Within r²SCAN, a Ga atom (bonded to 4 O; 2.41 Å from the defect) at interstitial H (charge -1; as a hydroxyl; nearest metals Ga at 2.4 Å, In at 2.6 Å, In at 2.7 Å, Ga at 2.7 Å and Ga at 2.9 Å) in amorphous InGaZnO4 of low density (5.53 g/cm³) (remark: such values missed their lab check; a learned potential made the glass; metals trap two of the electrons, and in HSE06 such forms are almost never as stable as charge +1) is found to have a ⁷¹Ga quadrupolar coupling constant C_Q of 16.8 MHz and a ηQ of 0.73.